Calculated properties

We ran DFT (PBE) on the (010) surface of WRuO4 (space group Cmmm) (10.2 Å film) and found that its DOS near E_F (about ±0.2 eV) is 0.430 states/eV per atom.
When BeZnO2 (space group I-42d) is calculated with DFT-LDA, the computed bandgap energy is 2.77 eV.
When a sheet of WMoSe4 is calculated with DFT (PBEsol), the conduction band minimum below the vacuum level is 3.69 eV.
When Sb replacing Si (SbSi) (site 6 of 9) in GeSi3 (space group Cm) (1 in every 18 substituted) is calculated with DFT (PBE) (remark: doubtful: it includes the strain energy of another functional's geometry), the ΔE_sub is 1.02 eV.